wurtzite GaN (P63mc), Li on Ga's site, charge 0, spin 1, about Cs symmetry, nucleus: Ga with 4 N at 1.91 to 1.96 Å, 3.84 Å from the atom with the most spin, mean of 2 alike
functional: r²SCAN on HSE06 geometries
remark: the isotropic part lacks core polarization; in a test radical the isotropic part was over 25% off the all-electron value
⁶⁹Ga isotropic hyperfine coupling: -11.5 MHz
anisotropic part (A∥ − a$_{iso}$)/2 of the ⁶⁹Ga hyperfine interaction: 0.93 MHz

β-Ga$_2$O$_3$, vacancy on the oxygen sublattice paired with nitrogen substituting for oxygen (VO–NO), charge +2, spin 1/2, on the O site with 4 Ga at a mean 2.01 Å and the O site with 3 Ga at a mean 1.87 Å, about C1 symmetry, nucleus: Ga with 6 O at 1.92 to 2.09 Å, 3.43 Å from the atom with the most spin
functional: HSE06 hybrid DFT
remark: the isotropic part lacks core polarization
⁶⁹Ga isotropic hyperfine coupling: -6.12 MHz
anisotropic part (A∥ − a$_{iso}$)/2 of the ⁶⁹Ga hyperfine interaction: 0.38 MHz